First-principles data

Crystal, System, Theory, Remark, Infrared intensity per cell of a single line as high as the gain peak [km/mol]
amorphous SiO₂ surface model (OH coverage = 4.1 nm⁻²), "gain peak (mostly the antisymmetric C-H stretch of CH3 bonded to N; the lower in wavenumber of 2 such) in the infrared difference spectrum (after less before, reacting groups only, field normal to the surface, 20 cm-1 line width) of the step O-H* + O-Hf(NEtMe)3* → (O)2Hf(NEtMe)2* + HNEtMe (earlier: Hf(NEtMe)4 binds at O-H and loses NEtMe as HNEtMe), simulation cell of 1.5 nm²", r²SCAN+rVV10, "not checked against measurements; one small patch, and a learned potential made the glass; the product may have lower forms", 37
Si(100)-2×1 saturated with one NH₂ and one H per dimer (NH₂ groups aligned on one side of the row), "gain peak (mostly the symmetric N-H stretch of NH2 bonded to Si) in the infrared difference spectrum (after less before, reacting groups only, field normal to the surface, 20 cm-1 line width) of the step N-H* + HfCl4 → N-HfCl3* + HCl, simulation cell of 1.2 nm²", r²SCAN+rVV10, "not checked against measurements; this method's intensities are noisy on Si and Ge, and weak ones by twofold or more; the product may have lower forms", 1.2